First-principles data

According to LDA, the point defect Pt<sub>Ag</sub> in Ca<sub>2</sub>AgSi<sub>3</sub> in Fmmm, No. 69 (1 of 4 replaced) (remark: doubtful: it includes the strain energy of another functional's geometry) has a substitution energy of -1.8 eV.
At the r2SCAN level, the point defect Mg<sub>In</sub> (next to 1 As and 3 Sb) in InAlAsSb in P3m1, No. 156 (1 of 8 replaced) shows a substitution energy of -0.2 eV.
At the optB86b-vdW level, the point defect Sn<sub>Pb</sub> in SrCaPb in Pnma, No. 62 (1 of 8 replaced) (remark: doubtful: it includes the strain energy of another functional's geometry) shows a substitution energy of -0.4 eV.
According to MACE-MPA-0 (machine-learned potential), the point defect P<sub>O</sub> (site 2 of 2) in red lead (Pb<sub>3</sub>O<sub>4</sub>) (1 of 16 replaced) has a substitution energy of 4.1 eV.